DFT results

r²SCAN with spin-orbit coupling, self-consistent gives ScReMn2Fe6Ge2 [P3m1, trigonal] a self-consistent anisotropy constant K in r2SCAN of -2.70 MJ/m³ and a self-consistent anisotropy energy per magnetic atom in r2SCAN of -0.331 meV. DFT-r2SCAN gives La2Fe3Sn5 [P-1] a formation energy of -0.42 eV/atom. r²SCAN+U gives WO2 (tungsten dioxide) [P42/mnm, tetragonal] a largest atomic moment of 1.01 μB, a magnetisation of 0.67 T, a size of the spin polarisation at Fermi level of 100 % and a lead of parallel spins over the best other order of 59.5 meV per magnetic atom. r²SCAN+rVV10 predicts that PdTiS2 [P4/mmm, tetragonal] (remark: the magnetic order is undecided) has a net magnetic moment of 0.13 μB/atom. r²SCAN+rVV10 gives La2SnO4 [P21/c] a volume of 17.6 Å³/atom. DFT-r2SCAN gives the (201) surface of ZrNb5C5 [C2/m] a surface energy of 2.32 J/m2. DFT-r2SCAN predicts that the (010) surface of PtWO4 [Cmmm, orthorhombic] has a work function of 6.35 eV. DFT-r2SCAN predicts that La2Ge2VN5 [P212121] has a theoretical band gap of 1.50 eV. G0W0 from r²SCAN predicts that wurtzite magnesium telluride (gap: G0W0, wavelength: 589, thickness: 500) has a theoretical band gap by G0W0 to which the spectrum is moved of 4.14 eV. In the lab, it shows a band gap of 3.49 eV (β, wurtzite, direct). DFT-r2SCAN predicts that Cu3O2(BO3) [P21/c, monoclinic] has a shear modulus of 59 GPa and a Young's modulus of 155 GPa. DFT-r2SCAN predicts that the (11-21) surface of Ni3AlSi2 [P6/mmm, hexagonal] (spin polarization neglected) has a work function of 4.77 eV. r²SCAN+rVV10 gives SrCdInSb2 [R-3m, rhombohedral] a net magnetic moment of 0.00 μB/atom. DFT-r2SCAN predicts that Ti3Nb5S12 [P321, trigonal] (remark: the magnetic order is undecided) has a net magnetic moment of 0.08 μB/atom. DFT-r2SCAN predicts that the (10-10) surface of Mn3Pd [P63/mmc, hexagonal] has a surface energy of 1.65 J/m2. DFT-r2SCAN predicts that Sc7N [P63/mmc, hexagonal] has a density of 3.18 g/cm³, an energy above competing phases of 11 meV/atom, a cohesive energy of 4.66 eV/atom and a states at Fermi level of 0.65 per eV per atom. DFT-r2SCAN predicts that Zr3Ir4Zn [Im-3m, cubic] has a volume of 16.8 Å³/atom. r²SCAN+rVV10 gives Ru2As [Pnma, orthorhombic] a net magnetic moment of 0.00 μB/atom. r²SCANh gives RbCaScS3 [P21/m, monoclinic] a theoretical least direct gap of 2.89 eV, a density of 3.04 g/cm³ and an energy above competing phases of 36 meV/atom. DFT-r2SCAN predicts that Sc2Fe2Ge2C [C2/m, monoclinic] has a net magnetic moment of 0.00 μB/atom. DFT-r2SCAN gives NdHfAl2 [P-3m1, trigonal] (remark: 4f moments left out; the magnetic order is undecided) a largest atomic moment of 0.20 μB, a magnetisation of 0.05 T, a size of the spin polarisation at Fermi level of 26 % and a lead of parallel spins over the best other order of 1 meV per magnetic atom. DFT-r2SCAN predicts that MgTiCo2B8 [Amm2, orthorhombic] has a density of 4.66 g/cm³, an energy above competing phases of 85 meV/atom, a cohesive energy of 5.82 eV/atom and a states at Fermi level of 0.28 per eV per atom. a learned potential, Reuss's bound at 300 K, on a structure that the potential relaxed and DFT didn't predicts that In5Al7O18 [P-31m] has a Reuss bulk modulus at 300 K by a learned potential of 212.6 GPa. r²SCAN+rVV10 predicts that Mg4Si2O7(OH)2·H2O [Cm, monoclinic] has a bulk modulus of 73 GPa. r²SCAN+U gives YWO4 [Cmmm, orthorhombic] a net magnetic moment of 0.00 μB/atom.